Relaxed structures from a DFT study of the aqueous equilibrium [Cr(C3H3O4)(H2O)4]²⁺ ⇌ [Cr(C3H2O4)(H2O)4]⁺ + H⁺; ligand, in any protonation state: malonate

They can include metastable forms and fragments. Learned potentials proposed many of the starting structures.

A dissolved species (3 C, 1 Cr, 13 H and 9 O atoms, charge +2, quartet), relaxed in B3LYP-D4 in a continuum of water:
26
pbc="F F F"
Cr 0.747 -0.338 -1.044
O 0.321 0.818 0.436
C 0.167 0.499 1.682
O 0.771 -0.423 2.247
C -0.892 1.299 2.408
C -2.274 0.839 1.998
O -3.226 1.421 2.71
O -2.518 0.025 1.119
H -0.793 1.191 3.497
H -0.808 2.368 2.157
O 1.184 -1.536 -2.617
O -0.076 0.963 -2.357
O 1.565 -1.702 0.151
O -1.059 -1.162 -0.824
O 2.497 0.613 -1.33
H 2.939 0.968 -0.538
H 1.428 -1.363 1.093
H -1.098 -2.129 -0.729
H 1.223 -2.495 -2.452
H 0.299 1.862 -2.366
H -1.607 -0.768 -0.09
H -1.043 1.067 -2.32
H 2.518 -1.859 0.03
H 3.177 0.149 -1.85
H 0.663 -1.412 -3.431
H -4.105 1.104 2.421

A dissolved species (3 C, 1 Cr, 11 H and 8 O atoms, charge +2, quartet), relaxed in B3LYP-D4 in a continuum of water:
23
pbc="F F F"
Cr -0.392 -0.533 -0.355
O -0.536 0.907 0.982
C 0.373 1.656 1.385
O 0.133 2.551 2.297
C 1.772 1.638 0.866
C 2.319 0.286 0.411
O 1.497 -0.566 -0.128
O 3.518 0.058 0.52
H 1.766 2.291 -0.029
H 2.45 2.097 1.594
O -0.29 -2.004 -1.733
O -0.579 -1.892 1.114
O -0.223 0.833 -1.817
O -2.405 -0.473 -0.575
H -0.81 2.542 2.567
H -0.785 -1.881 -2.563
H -0.475 -2.911 -1.43
H -1.345 -2.492 1.082
H 0.204 -2.44 1.302
H 0.577 0.784 -2.371
H -0.981 0.936 -2.42
H -2.858 -1.289 -0.854
H -2.93 -0.097 0.154

A dissolved species (3 C, 1 Cr, 13 H and 9 O atoms, charge +2, quartet), relaxed in B3LYP-D4 in a continuum of water:
26
pbc="F F F"
Cr 0.715 -0.358 -1.063
O 0.315 0.828 0.399
C 0.224 0.555 1.662
O 0.883 -0.324 2.235
C -0.824 1.353 2.403
C -2.212 0.853 2.066
O -3.144 1.428 2.811
O -2.478 0.017 1.214
H -0.678 1.286 3.49
H -0.775 2.415 2.113
O 1.05 -1.64 -2.594
O -0.087 0.939 -2.394
O 1.58 -1.678 0.149
O -1.114 -1.128 -0.829
O 2.484 0.547 -1.384
H 2.83 1.083 -0.649
H 1.213 -2.579 0.134
H -1.195 -2.097 -0.802
H 1.877 -2.152 -2.58
H 0.384 1.782 -2.517
H -1.621 -0.759 -0.055
H -1.027 1.162 -2.276
H 1.459 -1.319 1.086
H 3.219 -0.014 -1.69
H 0.95 -1.291 -3.497
H -4.028 1.089 2.567

A dissolved species (3 C, 1 Cr, 13 H and 9 O atoms, charge +2, quartet), relaxed in B3LYP-D4 in a continuum of water:
26
pbc="F F F"
Cr -0.899 0.379 0.906
O 0.552 0.772 -0.29
C 1.78 0.361 -0.255
O 2.404 0.121 0.787
C 2.395 0.123 -1.615
C 1.795 -1.102 -2.271
O 0.894 -1.787 -1.807
O 2.365 -1.375 -3.434
H 2.204 0.984 -2.276
H 3.483 -0.016 -1.54
O -2.46 -0.133 2.086
O -2.156 0.915 -0.578
O 0.37 0.025 2.401
O -0.799 -1.521 0.285
O -1.061 2.262 1.607
H 1.957 -2.171 -3.829
H -3.047 0.585 2.383
H -3.033 -0.87 1.812
H -3.073 0.591 -0.533
H -1.843 0.748 -1.485
H 1.296 0.02 2.005
H 0.247 -0.811 2.884
H -1.636 -1.974 0.087
H -0.194 -1.657 -0.495
H -1.178 2.969 0.948
H -0.363 2.562 2.218

A dissolved species with 12 outer waters (3 C, 1 Cr, 37 H and 21 O atoms, charge +2, quartet), relaxed in B3LYP-D4 in a continuum of water:
62
pbc="F F F"
Cr 0.499 -0.724 0.319
O 0.284 0.156 2.053
C -0.164 -0.337 3.158
O -0.026 -1.52 3.51
C -0.939 0.644 4.014
C -2.235 1.056 3.348
O -2.884 1.98 4.01
O -2.65 0.575 2.292
H -1.176 0.211 4.996
H -0.342 1.554 4.181
O 0.622 -1.619 -1.48
O 0.167 1.03 -0.607
O 0.835 -2.478 1.222
O -1.495 -0.989 0.316
O 2.449 -0.395 0.37
H 2.761 0.43 0.846
H 0.429 -3.321 0.871
H -1.891 -1.894 0.18
H 1.16 -2.47 -1.565
H 0.892 1.73 -0.581
H -1.964 -0.541 1.058
H -0.693 1.491 -0.371
H 0.552 -2.359 2.171
H 2.997 -0.492 -0.468
H 0.835 -1.014 -2.236
H -3.751 2.242 3.544
O 1.811 -3.938 -1.574
H 1.13 -4.403 -1.036
H 1.779 -4.352 -2.449
O 2.047 2.867 -0.709
H 2.512 2.619 -1.542
H 1.64 3.755 -0.854
O -2.473 -3.382 -0.332
H -3.396 -3.625 -0.167
H -2.386 -3.213 -1.307
O -5.121 2.743 2.914
H -5.533 2.044 2.38
H -4.977 3.475 2.292
O -1.693 -2.706 -2.81
H -0.924 -2.257 -2.401
H -2.199 -1.997 -3.236
O 0.777 0.4 -3.261
H 0.156 0.393 -4.006
H 0.309 0.838 -2.519
O 3.262 1.86 1.487
H 2.857 2.399 0.763
H 2.749 2.072 2.282
O -0.176 -4.702 0.183
H -1.104 -4.401 0.015
H -0.233 -5.483 0.753
O 3.983 -0.591 -1.757
H 3.721 -1.324 -2.335
H 3.788 0.229 -2.272
O -2.079 2.28 0.04
H -2.738 2.24 -0.671
H -2.462 1.758 0.771
O 3.142 1.722 -2.969
H 3.555 2.154 -3.732
H 2.299 1.325 -3.294
O 0.808 5.293 -0.975
H 1.049 5.801 -1.766
H -0.151 5.16 -1.054

A dissolved species with 12 outer waters (3 C, 1 Cr, 35 H and 20 O atoms, charge +2, quartet), relaxed in B3LYP-D4 in a continuum of water:
59
pbc="F F F"
Cr -0.028 0.217 0.195
O -0.275 1.596 1.589
C 0.543 2.44 2.004
O 0.271 3.155 3.045
C 1.86 2.697 1.336
C 2.578 1.453 0.815
O 1.881 0.487 0.335
O 3.816 1.421 0.837
H 1.642 3.323 0.451
H 2.52 3.27 1.996
O 0.267 -1.251 -1.118
O 0.073 -1.164 1.669
O -0.085 1.623 -1.221
O -2.002 0.052 0.108
H -0.618 2.836 3.471
H -0.369 -1.427 -1.867
H 1.187 -1.299 -1.503
H -0.539 -1.945 1.493
H 0.997 -1.55 1.764
H 0.604 1.486 -1.929
H -0.96 1.706 -1.705
H -2.443 -0.766 -0.252
H -2.564 0.444 0.842
O 2.499 -2.183 1.943
H 2.494 -3.151 1.891
H 3.157 -1.889 1.268
O -2.984 -2.16 -0.977
H -2.559 -2.087 -1.864
H -3.936 -2.26 -1.128
O -1.832 2.094 4.045
H -1.452 1.186 4.226
H -2.183 2.425 4.886
O 1.634 1.044 -3.185
H 2.279 1.69 -3.51
H 2.152 0.259 -2.881
O -1.378 -1.79 -3.148
H -1.085 -2.576 -3.635
H -1.207 -1.017 -3.747
O -0.721 0.456 -4.503
H -0.681 0.525 -5.469
H 0.181 0.674 -4.167
O -1.5 -3.212 1.129
H -2.086 -2.94 0.386
H -2.098 -3.457 1.851
O -3.5 1.115 2.007
H -4.067 1.818 1.653
H -2.972 1.542 2.72
O -0.667 -0.302 4.25
H -0.423 -0.589 3.341
H -1.195 -1.03 4.612
O 4.304 -1.177 0.061
H 5.238 -1.436 0.068
H 4.275 -0.222 0.324
O 2.722 -1.253 -2.156
H 3.375 -1.263 -1.408
H 2.97 -1.981 -2.746
O -2.283 1.807 -2.688
H -2.955 1.195 -2.348
H -1.874 1.341 -3.455
